Simulation summary

Task: estimate the r²SCAN result for rhombohedral BaGa12Rh6 in R-3m, no. 166.
Answer: K_0 111 GPa

Q: What does r²SCAN give for rhombohedral hafnium indium carbide in R3m, no. 160?
A: The 2p-projected electron count per C site in the occupied bands is 3.3 and the centre of gravity of the occupied C 2p states with respect to the Fermi energy is -3.69 eV.

Q: What does r²SCAN give for monoclinic CoLaMnO7Sr2 in Cm, no. 8?
A: The mean Co spin moment together with the spin it induces in its surroundings is 1.8 μB and the mean Mn spin moment together with the spin it induces in its surroundings is 3.18 μB.

Q: What does r²SCAN give for orthorhombic Ag5Ba6 in Immm, no. 71?
A: The ΔH_f is -0.2 eV/atom.

Task: estimate the r²SCAN result for tetragonal MnTi4 in I4/m, no. 87.
Answer: unscreened free-electron (Drude) plasma energy 3.27 eV, minimum unscreened plasma energy over polarizations 2.80 eV, energy of the lowest plasmon mode 9.47 eV, fraction of incident sunlight absorbed by an opaque specimen 43 %, visible light transmittance of a 10 nm film 17 % and width of the hyperbolic frequency range 0.00 eV

Task: estimate the r2SCAN+rVV10 result for monoclinic C8H18N2NiP2S2 in P2_1/c, no. 14.
Answer: 2p-projected electron count per C site in the occupied bands 3.2, centre of gravity of the occupied C 2p states with respect to the top of the valence band -5.54 eV, 3p-projected electron count per P site in the occupied bands 2.4, centre of gravity of the occupied P 3p states with respect to the top of the valence band -4.45 eV, 3p-projected electron count per S site in the occupied bands 4.3 and centre of gravity of the occupied S 3p states with respect to the top of the valence band -2.44 eV

Task: estimate the r2SCAN+rVV10 result for triclinic C18H16N2O6 in P-1, no. 2.
Answer: 2p-projected electron count per C site in the occupied bands 2.6, centre of gravity of the occupied C 2p states with respect to the top of the valence band -5.10 eV, 1s-projected electron count per H site in the occupied bands 0.6, centre of gravity of the occupied H 1s states with respect to the top of the valence band -6.35 eV, 2p-projected electron count per O site in the occupied bands 4.7 and centre of gravity of the occupied O 2p states with respect to the top of the valence band -4.39 eV

Task: estimate the r²SCAN result for rhombohedral CuRu2Y4 in R-3m, no. 166.
Answer: PDOS(E_F) of yttrium 4d orbitals per eV per atom of Y 0.51, PDOS(E_F) of ruthenium 4d orbitals per eV per atom of Ru 0.25 and PDOS(E_F) of copper 3d orbitals per eV per atom of Cu 0.029

Task: estimate the r²SCAN result for monoclinic AuFe2Pd8 in C2/m, no. 12.
Answer: magnetic moment at the Fe site 3.54 μB and magnetic moment at the Au site 0.05 μB

Task: estimate the r²SCAN result for rhombohedral Ir8SrY3 in R3m, no. 160.
Answer: ΔH_f -0.7 eV/atom

Q: What does r²SCAN give for monoclinic Ca2O6RuSb in P2_1/c, no. 14?
A: The magnitude of the Ru spin magnetic moment with spin-orbit coupling is 0.62 μB.

Task: estimate the r²SCAN result for monoclinic CN4O2Rb in C2/c, no. 15.
Answer: C11 43.0 GPa, C12 21.0 GPa, C13 15.6 GPa, C22 44.6 GPa, C23 15.0 GPa and C33 25.2 GPa

Q: What does r2SCAN+rVV10 give for tetragonal Fr4O4Pt in I4/m, no. 87?
A: The cell volume per atom is 25 A^3/atom.

Task: estimate the r²SCAN result for trigonal Ba3O9PaPb2 in P-3m1, no. 164.
Answer: avg. Bader charge (Ba) 1.61 e, avg. Bader charge (Pb) 1.91 e, avg. Bader charge (Pa) 2.88 e and avg. Bader charge (O) -1.28 e

Task: estimate the r²SCAN result for tetragonal AgPd5Se in P4/mmm, no. 123.
Answer: C11 187 GPa, C12 135 GPa, C13 122 GPa, C33 191 GPa, C44 48.9 GPa and C66 62.0 GPa

Q: What does HSE give for trigonal Cs3Cu2F9Hg in P-3m1, no. 164?
A: The calculated band-gap energy is 3.0 eV.